Relaxed structures from a DFT study of these cases:
- an O vacancy with added 2 H near the interface of Al2O3 on Ge(001)
- an O vacancy near the interface of Al2O3 on Ge(001)

They can include metastable forms and reference structures, such as a clean host or a free molecule. Learned potentials proposed many of the starting structures, and made any amorphous part.

A periodic cell (Al52Ge96H6O89, charge -2), relaxed in HSE06:
243
Lattice="11.3521 0 0 0 11.3521 0 0.9681 0.4424 29.8057" pbc="T T T"
O 8.53 8.766 0.068
Ge 5.013 10.601 0.437
Ge 2.044 1.976 0.522
Ge 4.38 4.252 0.49
Ge 7.471 1.449 0.679
Ge 10.583 4.918 0.736
Ge 1.064 6.577 0.803
Ge 7.463 7.486 0.837
Ge 9.872 9.735 0.871
Ge 3.344 0.35 1.895
Ge 5.97 2.966 1.911
Ge 0.288 3.07 1.91
Ge 3.065 5.777 1.948
Ge 5.833 8.84 1.986
Ge 8.841 5.894 2.107
Ge 0.235 8.507 2.071
Ge 8.767 0.1 2.18
Ge 1.744 10.163 3.214
Ge 4.455 7.296 3.324
Ge 10.271 1.599 3.373
Ge 7.325 4.449 3.364
Ge 4.629 1.639 3.498
Ge 1.746 4.35 3.455
Ge 7.332 10.047 3.544
Ge 10.182 7.274 3.625
Ge 0.349 0.184 4.752
Ge 8.79 3.017 4.772
Ge 5.919 5.899 4.767
Ge 3.073 8.728 4.754
Ge 5.977 0.179 4.909
Ge 3.155 2.998 4.894
Ge 0.31 5.793 4.87
Ge 8.768 8.7 4.973
Ge 10.204 4.403 6.244
Ge 4.544 4.485 6.249
Ge 1.688 7.299 6.238
Ge 4.505 10.103 6.232
Ge 10.245 10.177 6.24
Ge 1.717 1.567 6.256
Ge 7.408 1.619 6.274
Ge 7.327 7.25 6.283
Ge 8.786 5.833 7.647
Ge 3.122 0.163 7.668
Ge 8.83 0.211 7.694
Ge 0.279 2.997 7.652
Ge 5.959 3.049 7.657
Ge 3.121 5.892 7.668
Ge 0.266 8.723 7.65
Ge 5.922 8.704 7.664
Ge 4.532 1.605 9.074
Ge 10.237 1.626 9.117
Ge 1.7 4.431 9.072
Ge 7.381 4.446 9.08
Ge 4.522 7.312 9.098
Ge 10.185 7.289 9.051
Ge 1.697 10.124 9.073
Ge 7.361 10.123 9.077
Ge 5.952 0.205 10.505
Ge 11.685 0.216 10.496
Ge 3.099 2.991 10.518
Ge 8.795 3.048 10.497
Ge 5.966 5.89 10.462
Ge 11.627 5.882 10.454
Ge 3.1 8.731 10.498
Ge 8.755 8.674 10.494
Ge 4.565 4.464 11.845
Ge 10.22 10.131 11.805
Ge 7.382 1.637 11.914
Ge 10.218 4.482 11.884
Ge 1.691 7.299 11.892
Ge 4.467 10.176 11.928
Ge 1.689 1.601 12.032
Ge 7.318 7.272 11.973
Ge 8.871 0.205 13.226
Ge 3.1 5.818 13.243
Ge 5.948 3.075 13.308
Ge 8.784 5.82 13.348
Ge 5.833 8.726 13.331
Ge 11.62 8.758 13.254
Ge 11.542 3.048 13.358
Ge 3.124 11.535 13.503
Ge 7.316 10.229 14.556
Ge 1.828 4.33 14.7
Ge 10.167 7.383 14.658
Ge 10.38 1.391 14.781
Ge 4.532 1.776 14.816
Ge 4.467 7.184 14.779
Ge 7.523 4.269 14.852
Ge 1.494 10.151 14.858
Ge 11.74 5.949 15.816
Ge 6.461 0.728 15.865
Ge 6.309 6.057 16.021
Ge 8.535 8.703 15.973
Ge 8.457 2.252 16.084
Ge 2.702 8.362 16.126
Ge 3.625 3.548 16.33
Ge 11.397 11.225 16.546
O 7.399 7.412 16.621
H 1.159 0.959 16.795
O 1.407 7.125 16.949
H 10.988 5.248 16.974
H 6.171 11.598 17.278
O 2.613 2.554 17.434
O 9.058 9.503 17.411
O 6.259 3.177 17.54
O 3.408 9.094 17.556
O 6.003 5.933 17.834
O 8.777 2.265 17.927
H 1.931 9.959 18.055
O 6.36 9.261 18.25
O 0.985 10.052 18.25
Al 6.622 7.501 18.517
Al 5.659 4.38 18.585
Al 1.022 6.579 18.648
Al 1.757 3.176 18.739
Al 4.678 9.157 18.708
Al 7.064 2.235 18.806
O 1.883 5.028 18.784
Al 8.512 9.357 19.04
O 11.383 3.046 19.066
O 5.845 1.104 19.214
O 10.704 6.102 19.298
O 8.145 7.606 19.398
Al 9.847 2.16 19.503
O 5.037 7.674 19.597
O 4.483 4.623 19.827
Al 11.89 9.347 19.768
O 1.401 7.794 19.859
O 10.159 9.029 19.863
O 6.823 3.791 19.985
O 4.402 10.347 19.979
Al 11.075 4.536 20.128
O 7.785 10.534 20.122
O 8.172 1.728 20.176
Al 6.069 11.111 20.184
Al 9.737 7.318 20.341
O 2.497 3.027 20.351
Al 2.802 4.874 20.379
O 10.322 0.657 20.583
O 9.65 3.692 20.66
O 1.385 10.523 20.914
O 1.033 5.038 21.189
Al 3.146 10.433 21.207
Al 5.645 4.356 21.258
O 3.12 6.39 21.257
Al 4.573 7.448 21.299
Al 8.581 11.642 21.335
Al 8.136 3.121 21.354
Al 11.642 0.392 21.702
O 5.697 6.077 21.688
Al 1.393 6.758 21.689
O 11.049 7.36 21.698
O 8.733 6.865 21.831
Al 2.748 2.359 21.954
O 6.229 11.401 21.984
O 3.453 0.623 22.091
O 4.553 3.253 22.136
O 3.536 8.919 22.06
O 6.246 8.453 22.154
Al 7.066 6.92 22.333
O 0.987 1.851 22.361
O 7.194 4.165 22.423
O 8.623 1.716 22.471
O 8.511 10.333 22.701
Al 4.931 0.551 23.092
Al 10.012 7.07 23.063
Al 6.766 9.841 23.107
O 11.253 10.884 23.207
O 1.548 6.808 23.428
O 2.576 3.213 23.564
Al 3.853 9.016 23.81
Al 4.295 3.416 23.886
O 5.116 10.331 23.91
O 7.372 6.404 24.004
Al 9.748 10.232 24.005
Al 0.882 2.663 24.069
Al 8.833 1.835 24.173
Al 7.108 4.541 24.155
O 10.349 5.761 24.233
O 9.97 8.429 24.189
O 4.849 1.782 24.342
O 10.287 2.855 24.388
O 4.412 7.544 24.435
O 7.373 2.724 24.623
O 5.298 4.735 24.582
Al 12.123 5.94 24.623
Al 1.042 10.897 24.598
O 2.589 10.011 24.657
O 7.153 9.093 24.848
O 9.024 11.598 24.97
O 1.309 1.218 25.086
O 0.849 4.252 25.148
Al 9.943 4.365 25.365
Al 7.654 7.448 25.398
Al 4.92 6.308 25.481
O 11.199 10.037 25.593
O 8.165 4.674 25.696
Al 10.719 8.222 25.936
Al 5.194 1.443 26.085
O 12.046 6.971 26.08
O 6.592 11.708 26.187
Al 6.434 9.957 26.274
Al 7.322 3.202 26.366
O 9.055 7.611 26.434
Al 3.254 10.149 26.378
O 3.724 0.58 26.49
O 6.351 6.871 26.498
O 2.757 3.107 26.656
Al 8.412 11.678 26.716
Al 2.124 1.444 26.786
O 5.675 2.944 26.846
O 3.772 5.87 26.751
Al 0.898 3.844 26.931
O 8.497 2.121 27.002
O 10.445 4.026 27.022
O 2.764 8.505 26.955
O 4.887 9.594 26.951
O 1.69 10.963 27.223
Al 2.138 6.835 27.25
O 7.943 9.953 27.311
Al 11.269 10.542 27.441
O 11.944 2.18 27.5
Al 3.422 4.357 27.638
O 10.008 11.729 27.551
O 10.729 8.871 27.658
Al 10.148 2.261 27.778
O 1.744 5.096 27.847
Al 8.995 8.657 27.955
Al 6.398 6.827 28.303
Al 3.874 8.604 28.429
O 6.246 5.199 28.9
O 7.996 7.476 28.917
H 5.538 10.544 28.894
O 2.596 1.363 28.992
O 2.532 7.327 28.957
Al 2.132 11.041 28.993
O 5.238 7.789 29.071
H 10.971 5.096 29.165
O 11.771 10.784 29.295
O 9.639 2.587 29.446
O 3.935 3.789 29.367
O 3.296 9.922 29.43
O 7.303 0.775 29.682

A periodic cell (Al52Ge96H6O89, charge +1, net moment 1 μB), relaxed in HSE06:
243
Lattice="11.3521 0 0 0 11.3521 0 0.9681 0.4424 29.8057" pbc="T T T"
O 8.528 8.735 0.071
Ge 5.016 10.556 0.438
Ge 2.055 1.948 0.507
Ge 4.389 4.225 0.473
Ge 7.466 1.412 0.691
Ge 10.591 4.872 0.74
Ge 1.068 6.538 0.814
Ge 7.464 7.444 0.827
Ge 9.875 9.703 0.866
Ge 3.345 0.31 1.887
Ge 5.968 2.932 1.909
Ge 0.3 3.026 1.914
Ge 3.077 5.736 1.945
Ge 5.838 8.793 1.987
Ge 8.844 5.851 2.102
Ge 0.234 8.469 2.07
Ge 8.772 0.058 2.183
Ge 1.752 10.115 3.21
Ge 4.467 7.246 3.327
Ge 10.286 1.545 3.377
Ge 7.334 4.403 3.363
Ge 4.63 1.595 3.491
Ge 1.762 4.303 3.452
Ge 7.34 10 3.541
Ge 10.184 7.229 3.619
Ge 3.08 8.676 4.75
Ge 0.361 0.124 4.765
Ge 8.801 2.966 4.767
Ge 5.93 5.847 4.774
Ge 5.982 0.132 4.897
Ge 3.162 2.947 4.895
Ge 0.317 5.742 4.856
Ge 8.771 8.648 4.97
Ge 10.22 4.349 6.234
Ge 1.699 7.236 6.228
Ge 4.518 10.048 6.22
Ge 10.254 10.102 6.249
Ge 1.735 1.511 6.261
Ge 7.418 1.562 6.265
Ge 4.557 4.424 6.254
Ge 7.34 7.199 6.289
Ge 0.289 2.939 7.644
Ge 8.803 5.773 7.641
Ge 8.838 0.151 7.685
Ge 5.976 2.985 7.66
Ge 3.128 5.833 7.664
Ge 0.275 8.635 7.657
Ge 5.927 8.653 7.66
Ge 3.145 11.452 7.664
Ge 1.709 10.054 9.048
Ge 4.561 1.531 9.081
Ge 10.244 1.568 9.104
Ge 1.715 4.363 9.068
Ge 7.4 4.39 9.073
Ge 10.206 7.188 9.079
Ge 4.529 7.254 9.09
Ge 7.373 10.065 9.073
Ge 5.979 5.829 10.444
Ge 3.119 2.922 10.503
Ge 8.81 2.988 10.492
Ge 11.642 5.763 10.499
Ge 8.761 8.601 10.481
Ge 3.095 8.664 10.485
Ge 0.342 11.494 10.459
Ge 5.996 11.503 10.531
Ge 4.588 4.389 11.818
Ge 10.236 10.068 11.773
Ge 1.699 7.226 11.89
Ge 4.499 10.088 11.896
Ge 1.708 1.503 11.986
Ge 7.427 1.609 11.952
Ge 10.232 4.34 11.954
Ge 7.337 7.195 11.955
Ge 3.129 5.737 13.209
Ge 11.568 8.662 13.228
Ge 8.916 11.471 13.231
Ge 5.973 3.063 13.335
Ge 5.844 8.634 13.308
Ge 11.588 2.864 13.421
Ge 8.8 5.762 13.353
Ge 3.177 11.487 13.435
Ge 7.298 10.199 14.489
Ge 1.793 4.292 14.654
Ge 10.127 7.335 14.695
Ge 1.654 9.959 14.719
Ge 4.533 1.726 14.801
Ge 4.498 7.084 14.751
Ge 10.281 1.332 14.946
Ge 7.516 4.304 14.904
Ge 6.454 0.671 15.845
Ge 11.715 5.883 15.797
Ge 8.526 8.774 15.972
Ge 6.36 6.15 16.105
Ge 2.76 8.242 16.054
Ge 8.37 2.278 16.164
Ge 3.655 3.616 16.178
Ge 0.595 11.385 16.401
O 7.254 7.655 16.698
O 1.45 7.046 16.824
H 2.049 1.765 16.975
H 11.015 5.191 16.991
H 6.184 11.381 17.191
O 9.063 9.691 17.341
O 2.49 2.503 17.442
O 3.484 9.105 17.361
O 6.089 3.149 17.647
O 6.098 6.011 17.911
O 8.72 2.335 17.985
O 11.776 10.712 18
Al 5.665 4.483 18.642
Al 1.077 6.686 18.588
Al 6.623 7.678 18.609
O 6.211 9.487 18.551
Al 4.462 9.139 18.736
H 5.063 1.137 18.753
Al 1.684 3.257 18.802
O 1.889 5.07 18.775
Al 7.078 2.362 18.88
Al 8.766 9.464 19.031
O 11.328 3.11 19.072
O 5.892 1.033 19.221
O 10.794 6.184 19.332
O 1.488 8.184 19.313
O 8.227 7.763 19.354
Al 11.937 9.663 19.401
Al 9.811 2.201 19.587
O 4.968 7.687 19.59
O 4.468 4.702 19.849
O 10.31 9.091 19.836
O 4.271 10.435 19.897
O 6.799 3.866 19.99
O 7.933 10.611 20.038
Al 6.144 10.774 20.009
O 8.092 1.801 20.235
Al 11.047 4.602 20.167
O 2.529 3.037 20.312
Al 2.8 4.915 20.378
Al 9.853 7.414 20.361
O 10.263 0.742 20.612
O 9.625 3.748 20.695
O 1.376 10.691 20.718
O 1.053 4.967 21.231
O 3.017 6.502 21.181
Al 3.087 10.497 21.18
Al 5.635 4.419 21.301
Al 4.537 7.51 21.324
Al 8.47 0.33 21.392
Al 8.145 3.158 21.453
Al 11.616 0.431 21.677
O 5.667 6.142 21.696
O 11.162 7.319 21.747
O 8.781 6.94 21.787
O 6.275 11.362 21.816
Al 1.41 6.581 21.945
Al 2.723 2.385 21.965
O 3.526 8.988 22.038
O 3.462 0.67 22.052
O 4.527 3.309 22.121
O 6.281 8.497 22.066
O 0.973 1.886 22.346
Al 7.09 6.956 22.308
O 7.171 4.233 22.43
O 8.581 1.748 22.519
O 8.513 10.351 22.708
Al 4.993 0.58 22.975
Al 10.014 7.071 23.083
Al 6.789 9.833 23.11
O 11.289 10.878 23.17
O 2.57 3.226 23.573
O 1.703 6.647 23.604
Al 3.881 9.081 23.796
O 5.155 10.378 23.823
Al 4.294 3.427 23.892
O 7.429 6.435 23.967
Al 9.779 10.249 24.008
Al 0.872 2.67 24.095
Al 8.821 1.853 24.228
Al 7.102 4.584 24.184
O 10.362 5.76 24.243
O 9.993 8.44 24.175
O 4.887 1.784 24.268
O 10.272 2.871 24.395
O 4.462 7.586 24.354
O 7.365 2.774 24.625
O 5.288 4.775 24.557
O 2.602 10.018 24.647
Al 1.054 10.905 24.591
Al 12.102 5.902 24.75
O 7.14 9.096 24.831
O 9.029 11.603 24.97
O 1.301 1.221 25.084
O 0.824 4.216 25.201
Al 9.927 4.36 25.404
Al 7.646 7.457 25.397
Al 4.882 6.349 25.457
O 11.192 10.055 25.573
O 8.152 4.708 25.722
Al 5.19 1.436 26.033
Al 10.707 8.244 25.95
O 12.008 6.976 26.144
O 6.593 11.711 26.16
Al 6.436 9.962 26.275
O 3.719 0.581 26.448
Al 7.299 3.225 26.382
O 9.045 7.63 26.424
Al 3.248 10.147 26.383
O 6.33 6.878 26.471
O 2.744 3.101 26.663
O 3.747 5.877 26.722
Al 8.401 11.68 26.719
Al 2.127 1.439 26.797
O 5.638 2.949 26.802
O 4.883 9.593 26.924
O 8.488 2.131 26.979
Al 0.893 3.822 26.982
O 2.763 8.496 26.957
O 10.434 4.02 27.059
O 1.689 10.956 27.219
Al 2.13 6.832 27.278
O 7.931 9.956 27.31
Al 11.262 10.564 27.444
O 11.934 2.156 27.518
Al 3.436 4.352 27.625
O 9.988 11.734 27.559
O 10.712 8.9 27.653
Al 10.133 2.255 27.793
O 1.754 5.088 27.867
Al 8.984 8.663 27.961
Al 6.39 6.815 28.284
Al 3.866 8.594 28.438
O 6.229 5.179 28.867
O 7.99 7.458 28.904
H 5.551 10.494 28.894
O 2.608 1.347 28.97
O 2.528 7.326 28.974
Al 2.128 11.028 28.993
O 5.236 7.778 29.058
H 10.971 5.044 29.174
O 11.766 10.782 29.298
O 3.943 3.765 29.364
O 3.298 9.917 29.435
O 9.617 2.571 29.457
O 7.303 0.737 29.692
